Within r2SCAN+rVV10, C<sub>4</sub>H<sub>12</sub>N<sub>6</sub>O<sub>3</sub> in P-1, triclinic is found to have a B/G of 2.16, a longitudinal speed of sound of 3.98 km/s, a shear wave velocity of 2.13 km/s, a mean sound speed of 2.38 km/s, a Debye temperature θ<sub>D</sub> of 347 K and a lower limit of lattice thermal conductivity of 1.1 W/(m·K).

Ca<sub>3</sub>PtGa<sub>3</sub>Sn<sub>2</sub> in P-62m, hexagonal was studied in r2SCAN (remark: metallic, and in good metals electrons carry most of the heat), where its B/G equals 1.58, its longitudinal speed of sound equals 4.22 km/s, its shear wave velocity equals 2.47 km/s, its mean sound speed equals 2.74 km/s, its Debye temperature θ<sub>D</sub> equals 289 K and its lower limit of lattice thermal conductivity equals 0.64 W/(m·K).